{"compound": "4H-SiC", "space_group": "P63mc", "system": "Be on Si's site next to P on Si's site, 4H polytype, charge 0, spin 1/2, on the hexagonal site of Si and the quasi-cubic site of Si, about C1 symmetry, nucleus: Si with 4 C at 1.86 to 1.90 Å, 1.86 Å from the atom with the most spin, the highest in isotropic coupling's size of 3 such", "method": "DD-PBE0 on HSE06 geometries", "remark": "the isotropic part lacks core polarization", "isotropic part of the ²⁹Si hyperfine tensor [MHz]": 25.5, "axial spin-dipolar term b of the ²⁹Si A-tensor (A∥ = a_iso + 2b) [MHz]": -1.07}